Calculated properties

When the gas-phase ion-pair formation e⁻ + GaMe2(Me-amd) → GaMe2⁺ + Me-amd⁻ + e⁻ (Me-amd: N,N'-dimethylacetamidinato) is calculated with r²SCAN-D4//ωB97X-D3(BJ) (remark: not checked against measurements), the thermochemical threshold at 0 K is 8.39 eV. We ran ωB97X-D3(BJ) on gaseous Hacnac⁺ (doublet, cation of: 4-methylamino-3-penten-2-one) and found that its zero-point vibrational energy (ZPVE) is 4.451 eV. When the gas-phase reaction MoI4 → MoI3 + I is calculated with a collision-limit estimate on r²SCAN-D4//PBE0-D3(BJ) with Lindemann falloff (remark: not checked against measurements), the log10 of an upper bound on the rate constant in s⁻¹ at 300 °C, in 100 Pa of N2 is -6.2. We ran DFT-r2SCAN on the complex formed by the hydrogen interstitial and scandium substituting for aluminum in w-AlN (charge +1, Cs symmetry, local vibrational mode: the highest of 3, mainly a stretch of N-H) and found that its H→D isotope shift of the defect's harmonic vibrational frequency is -882.4 1/cm, its harmonic frequency ratio r = ω(H)/ω(D) for deuterium substitution of the defect's hydrogen is 1.370 and its isotopic shift in harmonic frequency on replacing ¹⁴N with ¹⁵N at a site 1.03 Å from the defect's H is -6.9 1/cm. When a molecule of O2 occupying an interstice of the amorphous InGaZnO4 network (void-adjacent site, q = 0 geometry: triplet O2, d(O–In) = 2.62 Å, no metal bond on the second O, E_F = E_CBM, referenced to gas-phase O2) is calculated with HISS (remark: a learned potential made the glass; not checked against measurements, and a related check on crystals missed; without dispersion; one site in one model), the E_f (q = 0) is 0.67 eV and the E_f (q = -1) is -0.41 eV. When adsorbed CH3CH2CHC on Ir(111) is calculated with rev-vdW-DF2, the net Bader charge of the adsorbate is -0.27 e, the ΔΦ upon adsorption (1 adsorbate per 1.03 nm²) is -0.67 eV and the highest-frequency harmonic mode of the adsorbate is 3018 1/cm. We ran DFT-r2SCAN on NiAl in Pm-3m (in tension along [100], other stresses relaxed) and found that its lateral strain normal to both the tensile axis and [010] at 30% elongation is -9.6 %, its lateral strain normal to both the tensile axis and [010] at 32.5% elongation is -9.9 %, its lateral strain normal to both the tensile axis and [010] at 35% elongation is -10.2 % and its lateral strain normal to both the tensile axis and [010] at 37.5% elongation is -10.4 %. When the reaction Mo(cyclo[C(CHCH3)CHCHCHCH])* → Mo* + cyclo[C(CHCH3)CHCHCHCH]* on Mo(110) is calculated with r²SCAN+rVV10//rev-vdW-DF2 (remark: the same calculation in rev-vdW-DF2 missed its lab check; the barrier may be far too high, as the path may not begin at the reactant's lowest pose), the energy barrier for the surface reaction from the adsorbed initial state is 0.49 eV.